Relaxed structures from a DFT study of an ordered alloy with Pb on 1 of 16 Ge sites in Ge (Fd-3m); neutral Ge15Pb cell of symmetry F-43m, in shear on (111) along [11-2]

They can include metastable forms, forms that only their symmetry keeps from distorting, and reference structures, such as a clean host or a free molecule. Many lattices were held, and may come from another functional.

The crystal with its guest (Ge15Pb), relaxed in r2SCAN with the lattice free:
{"group": "F-43m", "cell": {"a": 11.531}, "sites": [["Ge", "4c", 0.25, 0.25, 0.25], ["Ge", "16e", 0.119, 0.119, 0.619], ["Ge", "16e", 0.1252, 0.1252, 0.1252], ["Ge", "24f", 0, 0, 0.2505], ["Pb", "4d", 0.25, 0.25, 0.75]]}

The crystal with its guest (Ge15Pb), relaxed in r2SCAN with its shear strain held at 1.4% and its other strains free:
{"group": "Cm", "cell": {"a": 14.061, "b": 8.167, "c": 8.204, "beta": 125.53}, "sites": [["Ge", "2a", 0.0003, 0.5, 0.0003], ["Ge", "2a", 0.3691, 0.5, 0.6068], ["Ge", "2a", 0.3692, 0.5, 0.1316], ["Ge", "2a", 0.3753, 0, 0.126], ["Ge", "2a", 0.3754, 0, 0.625], ["Ge", "2a", 0.4997, 0.5, 0.4995], ["Ge", "2a", 0.4999, 0, 0.4998], ["Ge", "4b", 0.125, 0.2506, 0.6251], ["Ge", "4b", 0.1311, 0.262, 0.1313], ["Ge", "4b", 0.2499, 0.2504, 0.4992], ["Ge", "4b", 0.2499, 0.2505, 0.0004], ["Pb", "2a", 0.4995, 0.5, 0.9989]]}

The crystal with its guest (Ge15Pb), relaxed in r2SCAN with its shear strain held at 3.5% and its other strains free:
{"group": "Cm", "cell": {"a": 13.973, "b": 8.184, "c": 8.281, "beta": 125.95}, "sites": [["Ge", "2a", 0, 0, 0.4995], ["Ge", "2a", 0.3694, 0.5, 0.6064], ["Ge", "2a", 0.3696, 0.5, 0.1325], ["Ge", "2a", 0.3754, 0, 0.1262], ["Ge", "2a", 0.3756, 0, 0.6253], ["Ge", "2a", 0.4996, 0, 0.4993], ["Ge", "2a", 0.4999, 0, 0.9999], ["Ge", "4b", 0.1255, 0.2509, 0.6258], ["Ge", "4b", 0.1311, 0.2618, 0.1317], ["Ge", "4b", 0.2497, 0.2506, 0.0004], ["Ge", "4b", 0.2497, 0.2504, 0.4988], ["Pb", "2a", 0.4986, 0.5, 0.9976]]}

The crystal with its guest (Ge15Pb), relaxed in r2SCAN with its shear strain held at 7% and its other strains free:
{"group": "Cm", "cell": {"a": 13.846, "b": 8.213, "c": 8.413, "beta": 126.77}, "sites": [["Ge", "2a", 0.0008, 0, 0.4999], ["Ge", "2a", 0.37, 0.5, 0.6062], ["Ge", "2a", 0.3706, 0.5, 0.1343], ["Ge", "2a", 0.3756, 0, 0.1269], ["Ge", "2a", 0.3757, 0, 0.6255], ["Ge", "2a", 0.499, 0, 0.9989], ["Ge", "2a", 0.4991, 0, 0.4988], ["Ge", "4b", 0.1264, 0.2515, 0.627], ["Ge", "4b", 0.1311, 0.2619, 0.1319], ["Ge", "4b", 0.2491, 0.2505, 0.4976], ["Ge", "4b", 0.2494, 0.2508, 0.0005], ["Pb", "2a", 0.4972, 0.5, 0.9954]]}

The crystal with its guest (Ge15Pb), relaxed in r2SCAN with its shear strain held at 10.5% and its other strains free:
{"group": "Cm", "cell": {"a": 13.741, "b": 8.247, "c": 8.549, "beta": 127.69}, "sites": [["Ge", "2a", 0.0014, 0, 0.5009], ["Ge", "2a", 0.3703, 0.5, 0.6061], ["Ge", "2a", 0.3718, 0.5, 0.1364], ["Ge", "2a", 0.3757, 0, 0.6249], ["Ge", "2a", 0.3761, 0, 0.1276], ["Ge", "2a", 0.4979, 0, 0.9973], ["Ge", "2a", 0.4986, 0, 0.4982], ["Ge", "4b", 0.1273, 0.252, 0.6283], ["Ge", "4b", 0.1313, 0.2621, 0.1319], ["Ge", "4b", 0.2483, 0.2506, 0.4964], ["Ge", "4b", 0.2492, 0.251, 0.0007], ["Pb", "2a", 0.496, 0.5, 0.9938]]}

The crystal with its guest (Ge15Pb), relaxed in r2SCAN with its shear strain held at 14% and its other strains free:
{"group": "Cm", "cell": {"a": 13.646, "b": 8.281, "c": 8.684, "beta": 128.7}, "sites": [["Ge", "2a", 0.0011, 0, 0.5007], ["Ge", "2a", 0.3707, 0.5, 0.606], ["Ge", "2a", 0.3722, 0.5, 0.1373], ["Ge", "2a", 0.3762, 0, 0.6255], ["Ge", "2a", 0.3769, 0, 0.1284], ["Ge", "2a", 0.4974, 0, 0.9967], ["Ge", "2a", 0.4981, 0, 0.4978], ["Ge", "4b", 0.1281, 0.252, 0.629], ["Ge", "4b", 0.132, 0.262, 0.1327], ["Ge", "4b", 0.2476, 0.2504, 0.4958], ["Ge", "4b", 0.2487, 0.2507, 0.0001], ["Pb", "2a", 0.4946, 0.5, 0.9924]]}

The crystal with its guest (Ge15Pb), relaxed in r2SCAN with its shear strain held at 17.5% and its other strains free:
{"group": "Cm", "cell": {"a": 13.558, "b": 8.312, "c": 8.815, "beta": 129.76}, "sites": [["Ge", "2a", 0.0014, 0, 0.5006], ["Ge", "2a", 0.3712, 0.5, 0.6053], ["Ge", "2a", 0.3722, 0.5, 0.1384], ["Ge", "2a", 0.3774, 0, 0.6264], ["Ge", "2a", 0.3775, 0, 0.1297], ["Ge", "2a", 0.4966, 0, 0.9962], ["Ge", "2a", 0.4979, 0, 0.4976], ["Ge", "4b", 0.1292, 0.2521, 0.6298], ["Ge", "4b", 0.1324, 0.2619, 0.1334], ["Ge", "4b", 0.2473, 0.25, 0.4951], ["Ge", "4b", 0.2477, 0.2503, 0.9994], ["Pb", "2a", 0.4924, 0.5, 0.9905]]}

The crystal with its guest (Ge15Pb), relaxed in r2SCAN with its shear strain held at 21% and its other strains free:
{"group": "Cm", "cell": {"a": 13.485, "b": 8.336, "c": 8.947, "beta": 130.89}, "sites": [["Ge", "2a", 0.0018, 0, 0.5007], ["Ge", "2a", 0.3719, 0.5, 0.6046], ["Ge", "2a", 0.372, 0.5, 0.1393], ["Ge", "2a", 0.3785, 0, 0.1309], ["Ge", "2a", 0.3791, 0, 0.6281], ["Ge", "2a", 0.4957, 0, 0.9959], ["Ge", "2a", 0.4973, 0, 0.4971], ["Ge", "4b", 0.1309, 0.2524, 0.631], ["Ge", "4b", 0.1331, 0.2617, 0.1341], ["Ge", "4b", 0.2465, 0.2497, 0.9981], ["Ge", "4b", 0.2468, 0.2495, 0.4946], ["Pb", "2a", 0.4894, 0.5, 0.9878]]}

The crystal with its guest (Ge15Pb), relaxed in r2SCAN with its shear strain held at 24.5% and its other strains free:
{"group": "Cm", "cell": {"a": 13.433, "b": 8.355, "c": 9.083, "beta": 132.05}, "sites": [["Ge", "2a", 0.0027, 0, 0.5022], ["Ge", "2a", 0.3723, 0.5, 0.6029], ["Ge", "2a", 0.3727, 0.5, 0.1422], ["Ge", "2a", 0.38, 0, 0.6283], ["Ge", "2a", 0.3802, 0, 0.1326], ["Ge", "2a", 0.4942, 0, 0.994], ["Ge", "2a", 0.4963, 0, 0.4963], ["Ge", "4b", 0.1327, 0.2531, 0.633], ["Ge", "4b", 0.1341, 0.2619, 0.1347], ["Ge", "4b", 0.2453, 0.2492, 0.4936], ["Ge", "4b", 0.2455, 0.2493, 0.997], ["Pb", "2a", 0.4862, 0.5, 0.985]]}

The crystal with its guest (Ge15Pb), relaxed in r2SCAN with its shear strain held at 35% and its other strains free:
{"group": "Cm", "cell": {"a": 13.288, "b": 8.409, "c": 9.324, "beta": 134.44}, "sites": [["Ge", "2a", 0, 0.5, 0.4938], ["Ge", "2a", 0.226, 0.5, 0.8491], ["Ge", "2a", 0.2466, 0, 0.863], ["Ge", "2a", 0.2529, 0.5, 0.3697], ["Ge", "2a", 0.2744, 0, 0.3987], ["Ge", "2a", 0.4998, 0.5, 0.5075], ["Ge", "2a", 0.4999, 0, 0.013], ["Ge", "4b", 0.2476, 0.2493, 0.0056], ["Ge", "4b", 0.2525, 0.251, 0.5112], ["Ge", "4b", 0.4998, 0.2554, 0.3603], ["Ge", "4b", 0.5, 0.2365, 0.8633], ["Pb", "2a", 0.0007, 0, 0.0243]]}

The crystal with its guest (Ge15Pb), relaxed in r2SCAN with its shear strain held at 38.5% and its other strains free:
{"group": "Cm", "cell": {"a": 13.206, "b": 8.403, "c": 9.11, "beta": 133.24}, "sites": [["Ge", "2a", 0.0004, 0.5, 0.4917], ["Ge", "2a", 0.2232, 0.5, 0.8451], ["Ge", "2a", 0.246, 0, 0.8598], ["Ge", "2a", 0.253, 0.5, 0.3674], ["Ge", "2a", 0.2775, 0, 0.4015], ["Ge", "2a", 0.4998, 0, 0.0157], ["Ge", "2a", 0.4999, 0.5, 0.5092], ["Ge", "4b", 0.2471, 0.2487, 0.0069], ["Ge", "4b", 0.2531, 0.2517, 0.514], ["Ge", "4b", 0.4995, 0.2564, 0.3561], ["Ge", "4b", 0.4996, 0.2365, 0.8618], ["Pb", "2a", 0.0015, 0, 0.0322]]}

The crystal with its guest (Ge15Pb), relaxed in r2SCAN with its shear strain held at 31.5% and its other strains free:
{"group": "Cm", "cell": {"a": 13.354, "b": 8.383, "c": 9.357, "beta": 134.37}, "sites": [["Ge", "2a", 0.0045, 0, 0.5044], ["Ge", "2a", 0.3747, 0.5, 0.1473], ["Ge", "2a", 0.3755, 0.5, 0.6035], ["Ge", "2a", 0.3817, 0, 0.1344], ["Ge", "2a", 0.3828, 0, 0.6301], ["Ge", "2a", 0.4899, 0, 0.9901], ["Ge", "2a", 0.4937, 0, 0.4932], ["Ge", "4b", 0.136, 0.2629, 0.1362], ["Ge", "4b", 0.1369, 0.2545, 0.6366], ["Ge", "4b", 0.2424, 0.2491, 0.9943], ["Ge", "4b", 0.2433, 0.2491, 0.4912], ["Pb", "2a", 0.4802, 0.5, 0.9804]]}

The crystal with its guest (Ge15Pb), relaxed in r2SCAN with its shear strain held at 28% and its other strains free:
{"group": "Cm", "cell": {"a": 13.392, "b": 8.367, "c": 9.221, "beta": 133.22}, "sites": [["Ge", "2a", 0.0037, 0, 0.5034], ["Ge", "2a", 0.3739, 0.5, 0.6031], ["Ge", "2a", 0.374, 0.5, 0.145], ["Ge", "2a", 0.3809, 0, 0.6285], ["Ge", "2a", 0.3811, 0, 0.1338], ["Ge", "2a", 0.4917, 0, 0.9917], ["Ge", "2a", 0.4951, 0, 0.495], ["Ge", "4b", 0.1347, 0.2538, 0.6349], ["Ge", "4b", 0.135, 0.2627, 0.1353], ["Ge", "4b", 0.2441, 0.2493, 0.4924], ["Ge", "4b", 0.2442, 0.2492, 0.9957], ["Pb", "2a", 0.4837, 0.5, 0.9832]]}

The crystal with its guest (Ge15Pb), relaxed in PBEsol with its shear strain held at 1.4% and its other strains free:
{"group": "Cm", "cell": {"a": 14.045, "b": 8.153, "c": 8.196, "beta": 125.51}, "sites": [["Ge", "2a", 0.3689, 0.5, 0.6062], ["Ge", "2a", 0.3691, 0.5, 0.132], ["Ge", "2a", 0.3755, 0, 0.1263], ["Ge", "2a", 0.3755, 0, 0.625], ["Ge", "2a", 0.4998, 0, 0.4997], ["Ge", "2a", 0.4999, 0.5, 0.4997], ["Ge", "2a", 0.4999, 0, 0.9998], ["Ge", "4b", 0.125, 0.2507, 0.6253], ["Ge", "4b", 0.1313, 0.2624, 0.1316], ["Ge", "4b", 0.2498, 0.2501, 0.4993], ["Ge", "4b", 0.2498, 0.2502, 0.0001], ["Pb", "2a", 0.4994, 0.5, 0.9988]]}

The crystal with its guest (Ge15Pb), relaxed in PBEsol with its shear strain held at 3.5% and its other strains free:
{"group": "Cm", "cell": {"a": 13.951, "b": 8.174, "c": 8.271, "beta": 125.89}, "sites": [["Ge", "2a", 0.0002, 0, 0.4996], ["Ge", "2a", 0.369, 0.5, 0.6059], ["Ge", "2a", 0.3695, 0.5, 0.133], ["Ge", "2a", 0.3756, 0, 0.1269], ["Ge", "2a", 0.3757, 0, 0.6255], ["Ge", "2a", 0.4996, 0, 0.4992], ["Ge", "2a", 0.4996, 0, 0.9993], ["Ge", "4b", 0.1254, 0.251, 0.6261], ["Ge", "4b", 0.1314, 0.2623, 0.132], ["Ge", "4b", 0.2495, 0.25, 0.4987], ["Ge", "4b", 0.2497, 0.2503, 0.9999], ["Pb", "2a", 0.4986, 0.5, 0.9972]]}

The crystal with its guest (Ge15Pb), relaxed in PBEsol with its shear strain held at 7% and its other strains free:
{"group": "Cm", "cell": {"a": 13.828, "b": 8.211, "c": 8.404, "beta": 126.74}, "sites": [["Ge", "2a", 0.0006, 0, 0.4998], ["Ge", "2a", 0.3694, 0.5, 0.6056], ["Ge", "2a", 0.3702, 0.5, 0.1343], ["Ge", "2a", 0.3761, 0, 0.1275], ["Ge", "2a", 0.3761, 0, 0.6259], ["Ge", "2a", 0.4991, 0, 0.9987], ["Ge", "2a", 0.4992, 0, 0.4988], ["Ge", "4b", 0.1263, 0.2513, 0.6271], ["Ge", "4b", 0.1316, 0.262, 0.1324], ["Ge", "4b", 0.249, 0.2499, 0.4978], ["Ge", "4b", 0.2494, 0.2503, 0.9999], ["Pb", "2a", 0.497, 0.5, 0.9952]]}

The crystal with its guest (Ge15Pb), relaxed in PBEsol with its shear strain held at 10.5% and its other strains free:
{"group": "Cm", "cell": {"a": 13.716, "b": 8.244, "c": 8.535, "beta": 127.69}, "sites": [["Ge", "2a", 0.001, 0, 0.5001], ["Ge", "2a", 0.3696, 0.5, 0.6049], ["Ge", "2a", 0.3707, 0.5, 0.1356], ["Ge", "2a", 0.3766, 0, 0.1281], ["Ge", "2a", 0.3767, 0, 0.6264], ["Ge", "2a", 0.4984, 0, 0.9981], ["Ge", "2a", 0.4988, 0, 0.4982], ["Ge", "4b", 0.1272, 0.2516, 0.6281], ["Ge", "4b", 0.1319, 0.2618, 0.1329], ["Ge", "4b", 0.2484, 0.2497, 0.497], ["Ge", "4b", 0.2489, 0.2501, 0.9997], ["Pb", "2a", 0.4953, 0.5, 0.9931]]}

The crystal with its guest (Ge15Pb), relaxed in PBEsol with its shear strain held at 14% and its other strains free:
{"group": "Cm", "cell": {"a": 13.615, "b": 8.273, "c": 8.665, "beta": 128.71}, "sites": [["Ge", "2a", 0.0014, 0, 0.5006], ["Ge", "2a", 0.37, 0.5, 0.6042], ["Ge", "2a", 0.371, 0.5, 0.1372], ["Ge", "2a", 0.3775, 0, 0.1291], ["Ge", "2a", 0.3776, 0, 0.6272], ["Ge", "2a", 0.4978, 0, 0.9974], ["Ge", "2a", 0.4983, 0, 0.4978], ["Ge", "4b", 0.1284, 0.252, 0.6292], ["Ge", "4b", 0.1324, 0.2615, 0.1334], ["Ge", "4b", 0.2478, 0.2494, 0.4961], ["Ge", "4b", 0.2482, 0.2498, 0.9991], ["Pb", "2a", 0.4928, 0.5, 0.9907]]}

The crystal with its guest (Ge15Pb), relaxed in PBEsol with its shear strain held at 17.5% and its other strains free:
{"group": "Cm", "cell": {"a": 13.527, "b": 8.295, "c": 8.793, "beta": 129.83}, "sites": [["Ge", "2a", 0.002, 0, 0.5013], ["Ge", "2a", 0.3703, 0.5, 0.6029], ["Ge", "2a", 0.3709, 0.5, 0.1387], ["Ge", "2a", 0.3788, 0, 0.1304], ["Ge", "2a", 0.3789, 0, 0.6281], ["Ge", "2a", 0.4971, 0, 0.9967], ["Ge", "2a", 0.4977, 0, 0.4973], ["Ge", "4b", 0.1299, 0.2524, 0.6305], ["Ge", "4b", 0.133, 0.2611, 0.134], ["Ge", "4b", 0.2471, 0.2489, 0.4954], ["Ge", "4b", 0.2473, 0.2491, 0.9984], ["Pb", "2a", 0.4897, 0.5, 0.988]]}

The crystal with its guest (Ge15Pb), relaxed in PBEsol with its shear strain held at 21% and its other strains free:
{"group": "Cm", "cell": {"a": 13.462, "b": 8.304, "c": 8.927, "beta": 130.96}, "sites": [["Ge", "2a", 0.003, 0, 0.5024], ["Ge", "2a", 0.3707, 0.5, 0.601], ["Ge", "2a", 0.3717, 0.5, 0.1413], ["Ge", "2a", 0.3803, 0, 0.629], ["Ge", "2a", 0.3804, 0, 0.1324], ["Ge", "2a", 0.4953, 0, 0.9949], ["Ge", "2a", 0.497, 0, 0.4967], ["Ge", "4b", 0.1322, 0.2531, 0.6327], ["Ge", "4b", 0.1339, 0.2612, 0.1348], ["Ge", "4b", 0.2457, 0.2483, 0.4941], ["Ge", "4b", 0.246, 0.2486, 0.9974], ["Pb", "2a", 0.486, 0.5, 0.9844]]}

The crystal with its guest (Ge15Pb), relaxed in PBEsol with its shear strain held at 28% and its other strains free:
{"group": "Cm", "cell": {"a": 13.352, "b": 8.339, "c": 9.194, "beta": 133.26}, "sites": [["Ge", "2a", 0.0059, 0, 0.5056], ["Ge", "2a", 0.3726, 0.5, 0.1464], ["Ge", "2a", 0.3728, 0.5, 0.5995], ["Ge", "2a", 0.3833, 0, 0.1357], ["Ge", "2a", 0.3834, 0, 0.6313], ["Ge", "2a", 0.4918, 0, 0.9917], ["Ge", "2a", 0.4948, 0, 0.4946], ["Ge", "4b", 0.1354, 0.2611, 0.1357], ["Ge", "4b", 0.137, 0.2548, 0.6371], ["Ge", "4b", 0.2431, 0.2476, 0.9948], ["Ge", "4b", 0.2434, 0.2477, 0.4914], ["Pb", "2a", 0.4775, 0.5, 0.9773]]}

The crystal with its guest (Ge15Pb), relaxed in PBEsol with its shear strain held at 31.5% and its other strains free:
{"group": "Cm", "cell": {"a": 13.292, "b": 8.37, "c": 9.319, "beta": 134.41}, "sites": [["Ge", "2a", 0.0089, 0, 0.5088], ["Ge", "2a", 0.3741, 0.5, 0.5982], ["Ge", "2a", 0.3745, 0.5, 0.1502], ["Ge", "2a", 0.3841, 0, 0.1367], ["Ge", "2a", 0.3844, 0, 0.6319], ["Ge", "2a", 0.4891, 0, 0.9891], ["Ge", "2a", 0.4932, 0, 0.4931], ["Ge", "4b", 0.1355, 0.2612, 0.1356], ["Ge", "4b", 0.1397, 0.2562, 0.6398], ["Ge", "4b", 0.2422, 0.248, 0.9947], ["Ge", "4b", 0.2422, 0.2478, 0.4897], ["Pb", "2a", 0.4725, 0.5, 0.9721]]}

The crystal with its guest (Ge15Pb), relaxed in PBEsol with its shear strain held at 24.5% and its other strains free:
{"group": "Cm", "cell": {"a": 13.403, "b": 8.322, "c": 9.061, "beta": 132.11}, "sites": [["Ge", "2a", 0.0045, 0, 0.5042], ["Ge", "2a", 0.3715, 0.5, 0.5997], ["Ge", "2a", 0.3725, 0.5, 0.1442], ["Ge", "2a", 0.3816, 0, 0.6298], ["Ge", "2a", 0.3817, 0, 0.1341], ["Ge", "2a", 0.4935, 0, 0.9933], ["Ge", "2a", 0.4959, 0, 0.4958], ["Ge", "4b", 0.1345, 0.254, 0.6349], ["Ge", "4b", 0.1347, 0.2613, 0.1352], ["Ge", "4b", 0.2444, 0.248, 0.4928], ["Ge", "4b", 0.2448, 0.2483, 0.9962], ["Pb", "2a", 0.482, 0.5, 0.9808]]}

The crystal with its guest (Ge15Pb), relaxed in RPBE with its shear strain held at 1.4% and its other strains free:
{"group": "Cm", "cell": {"a": 14.412, "b": 8.37, "c": 8.41, "beta": 125.5}, "sites": [["Ge", "2a", 0.0002, 0.5, 0.0001], ["Ge", "2a", 0.369, 0.5, 0.6066], ["Ge", "2a", 0.3691, 0.5, 0.1319], ["Ge", "2a", 0.3755, 0, 0.1263], ["Ge", "2a", 0.3755, 0, 0.6249], ["Ge", "2a", 0.4996, 0.5, 0.4994], ["Ge", "2a", 0.4998, 0, 0.4996], ["Ge", "4b", 0.1249, 0.2508, 0.6251], ["Ge", "4b", 0.1313, 0.2623, 0.1315], ["Ge", "4b", 0.2498, 0.2504, 0.4991], ["Ge", "4b", 0.2499, 0.2505, 0.0003], ["Pb", "2a", 0.4995, 0.5, 0.9991]]}

The crystal with its guest (Ge15Pb), relaxed in RPBE with its shear strain held at 3.5% and its other strains free:
{"group": "Cm", "cell": {"a": 14.325, "b": 8.388, "c": 8.491, "beta": 125.91}, "sites": [["Ge", "2a", 0.3693, 0.5, 0.6066], ["Ge", "2a", 0.3696, 0.5, 0.1328], ["Ge", "2a", 0.3756, 0, 0.1267], ["Ge", "2a", 0.3757, 0, 0.6253], ["Ge", "2a", 0.4996, 0, 0.4992], ["Ge", "2a", 0.4997, 0.5, 0.4993], ["Ge", "2a", 0.4999, 0, 0.9997], ["Ge", "4b", 0.1253, 0.251, 0.6257], ["Ge", "4b", 0.1314, 0.2623, 0.1319], ["Ge", "4b", 0.2496, 0.2504, 0.4985], ["Ge", "4b", 0.2497, 0.2505, 0.0002], ["Pb", "2a", 0.4988, 0.5, 0.9978]]}

The crystal with its guest (Ge15Pb), relaxed in RPBE with its shear strain held at 7% and its other strains free:
{"group": "Cm", "cell": {"a": 14.188, "b": 8.42, "c": 8.623, "beta": 126.71}, "sites": [["Ge", "2a", 0.0001, 0, 0.4993], ["Ge", "2a", 0.3697, 0.5, 0.6064], ["Ge", "2a", 0.3702, 0.5, 0.1341], ["Ge", "2a", 0.3759, 0, 0.1273], ["Ge", "2a", 0.376, 0, 0.6257], ["Ge", "2a", 0.4992, 0, 0.4987], ["Ge", "2a", 0.4994, 0, 0.9991], ["Ge", "4b", 0.126, 0.2513, 0.6266], ["Ge", "4b", 0.1315, 0.2622, 0.1324], ["Ge", "4b", 0.2491, 0.2503, 0.4978], ["Ge", "4b", 0.2493, 0.2506, 0.0001], ["Pb", "2a", 0.4975, 0.5, 0.9959]]}

The crystal with its guest (Ge15Pb), relaxed in RPBE with its shear strain held at 10.5% and its other strains free:
{"group": "Cm", "cell": {"a": 14.067, "b": 8.46, "c": 8.758, "beta": 127.61}, "sites": [["Ge", "2a", 0.0004, 0, 0.4995], ["Ge", "2a", 0.3701, 0.5, 0.6061], ["Ge", "2a", 0.3708, 0.5, 0.1353], ["Ge", "2a", 0.3762, 0, 0.1279], ["Ge", "2a", 0.3764, 0, 0.626], ["Ge", "2a", 0.4988, 0, 0.9985], ["Ge", "2a", 0.4989, 0, 0.4983], ["Ge", "4b", 0.1267, 0.2516, 0.6274], ["Ge", "4b", 0.1317, 0.2621, 0.1327], ["Ge", "4b", 0.2487, 0.2502, 0.497], ["Ge", "4b", 0.249, 0.2506, 0.9999], ["Pb", "2a", 0.4962, 0.5, 0.9942]]}

The crystal with its guest (Ge15Pb), relaxed in RPBE with its shear strain held at 14% and its other strains free:
{"group": "Cm", "cell": {"a": 13.969, "b": 8.5, "c": 8.895, "beta": 128.62}, "sites": [["Ge", "2a", 0.0007, 0, 0.4998], ["Ge", "2a", 0.3704, 0.5, 0.6057], ["Ge", "2a", 0.3712, 0.5, 0.1365], ["Ge", "2a", 0.3767, 0, 0.1285], ["Ge", "2a", 0.3768, 0, 0.6262], ["Ge", "2a", 0.4982, 0, 0.9979], ["Ge", "2a", 0.4985, 0, 0.498], ["Ge", "4b", 0.1275, 0.2518, 0.6282], ["Ge", "4b", 0.132, 0.262, 0.1331], ["Ge", "4b", 0.2482, 0.2502, 0.4963], ["Ge", "4b", 0.2486, 0.2505, 0.9997], ["Pb", "2a", 0.4948, 0.5, 0.9927]]}

The crystal with its guest (Ge15Pb), relaxed in RPBE with its shear strain held at 17.5% and its other strains free:
{"group": "Cm", "cell": {"a": 13.884, "b": 8.525, "c": 9.032, "beta": 129.69}, "sites": [["Ge", "2a", 0.001, 0, 0.5002], ["Ge", "2a", 0.3707, 0.5, 0.6048], ["Ge", "2a", 0.3716, 0.5, 0.1381], ["Ge", "2a", 0.3775, 0, 0.6266], ["Ge", "2a", 0.3776, 0, 0.1295], ["Ge", "2a", 0.4975, 0, 0.9971], ["Ge", "2a", 0.498, 0, 0.4975], ["Ge", "4b", 0.1287, 0.2521, 0.6293], ["Ge", "4b", 0.1326, 0.262, 0.1337], ["Ge", "4b", 0.2475, 0.2499, 0.4956], ["Ge", "4b", 0.2479, 0.2501, 0.9992], ["Pb", "2a", 0.4927, 0.5, 0.9907]]}

The crystal with its guest (Ge15Pb), relaxed in RPBE with its shear strain held at 21% and its other strains free:
{"group": "Cm", "cell": {"a": 13.822, "b": 8.541, "c": 9.173, "beta": 130.84}, "sites": [["Ge", "2a", 0.0013, 0, 0.5008], ["Ge", "2a", 0.371, 0.5, 0.6036], ["Ge", "2a", 0.3719, 0.5, 0.1401], ["Ge", "2a", 0.3789, 0, 0.6274], ["Ge", "2a", 0.379, 0, 0.1312], ["Ge", "2a", 0.4963, 0, 0.9959], ["Ge", "2a", 0.4972, 0, 0.4968], ["Ge", "4b", 0.1302, 0.2525, 0.6306], ["Ge", "4b", 0.1336, 0.2622, 0.1346], ["Ge", "4b", 0.2464, 0.2493, 0.4948], ["Ge", "4b", 0.2468, 0.2495, 0.9979], ["Pb", "2a", 0.4901, 0.5, 0.9884]]}

The crystal with its guest (Ge15Pb), relaxed in RPBE with its shear strain held at 24.5% and its other strains free:
{"group": "Cm", "cell": {"a": 13.781, "b": 8.551, "c": 9.319, "beta": 132.01}, "sites": [["Ge", "2a", 0.0019, 0, 0.5015], ["Ge", "2a", 0.3717, 0.5, 0.6021], ["Ge", "2a", 0.3722, 0.5, 0.142], ["Ge", "2a", 0.3806, 0, 0.6286], ["Ge", "2a", 0.3807, 0, 0.1331], ["Ge", "2a", 0.4945, 0, 0.9942], ["Ge", "2a", 0.4963, 0, 0.496], ["Ge", "4b", 0.1323, 0.2529, 0.6327], ["Ge", "4b", 0.1347, 0.2625, 0.1352], ["Ge", "4b", 0.2452, 0.2488, 0.4939], ["Ge", "4b", 0.2456, 0.2489, 0.9967], ["Pb", "2a", 0.4868, 0.5, 0.9856]]}

The crystal with its guest (Ge15Pb), relaxed in RPBE with its shear strain held at 31.5% and its other strains free:
{"group": "Cm", "cell": {"a": 13.687, "b": 8.58, "c": 9.591, "beta": 134.36}, "sites": [["Ge", "2a", 0.0045, 0, 0.5044], ["Ge", "2a", 0.3738, 0.5, 0.1476], ["Ge", "2a", 0.3738, 0.5, 0.6001], ["Ge", "2a", 0.3833, 0, 0.6305], ["Ge", "2a", 0.3834, 0, 0.1364], ["Ge", "2a", 0.4903, 0, 0.9903], ["Ge", "2a", 0.4939, 0, 0.4939], ["Ge", "4b", 0.1367, 0.2633, 0.1368], ["Ge", "4b", 0.137, 0.2546, 0.637], ["Ge", "4b", 0.2426, 0.2483, 0.491], ["Ge", "4b", 0.2427, 0.2483, 0.9943], ["Pb", "2a", 0.4788, 0.5, 0.9786]]}

The crystal with its guest (Ge15Pb), relaxed in RPBE with its shear strain held at 35% and its other strains free:
{"group": "Cm", "cell": {"a": 13.591, "b": 8.594, "c": 9.535, "beta": 134.41}, "sites": [["Ge", "2a", 0.0001, 0, 0.5074], ["Ge", "2a", 0.0001, 0.5, 0.4935], ["Ge", "2a", 0.0002, 0.5, 0.0127], ["Ge", "2a", 0.2237, 0.5, 0.8491], ["Ge", "2a", 0.2467, 0, 0.8614], ["Ge", "2a", 0.2533, 0.5, 0.3682], ["Ge", "2a", 0.2762, 0, 0.4018], ["Ge", "4b", 0.248, 0.2478, 0.0067], ["Ge", "4b", 0.2521, 0.2521, 0.5109], ["Ge", "4b", 0.4998, 0.2363, 0.8622], ["Ge", "4b", 0.4999, 0.2554, 0.3598], ["Pb", "2a", 0.0003, 0, 0.0266]]}

The crystal with its guest (Ge15Pb), relaxed in RPBE with its shear strain held at 28% and its other strains free:
{"group": "Cm", "cell": {"a": 13.735, "b": 8.562, "c": 9.459, "beta": 133.17}, "sites": [["Ge", "2a", 0.0033, 0, 0.5031], ["Ge", "2a", 0.3729, 0.5, 0.1451], ["Ge", "2a", 0.373, 0.5, 0.6014], ["Ge", "2a", 0.3816, 0, 0.6291], ["Ge", "2a", 0.3824, 0, 0.135], ["Ge", "2a", 0.4925, 0, 0.9922], ["Ge", "2a", 0.4951, 0, 0.495], ["Ge", "4b", 0.1347, 0.2539, 0.635], ["Ge", "4b", 0.1356, 0.2628, 0.1359], ["Ge", "4b", 0.2438, 0.2487, 0.4923], ["Ge", "4b", 0.2442, 0.2484, 0.9954], ["Pb", "2a", 0.4825, 0.5, 0.982]]}
